Simulation summary

low-density a-InGaZnO4 model with ρ = 5.53 g·cm⁻³, O atom (bonded to 2 In and 1 Ga; 2.77 Å from the defect) at an O vacancy (charge +2; the missing O was bonded to 1 In and 2 Ga; nearest metals In at 2.1 Å, Ga at 2.6 Å, Ga at 2.6 Å, In at 3.3 Å and Zn at 3.4 Å) by DFT-r2SCAN (remark: not checked against measurements; a learned potential made the glass; without the cell's charged background, about 0.2 eV higher per unit of positive charge; with the core hole its sign may differ) -> initial-state ΔBE(O 1s) vs. the O mean in the defect-free film 0.54 eV, initial-state contribution to the O 1s binding energy shift, referenced to the same atom with no defect present 0.15 eV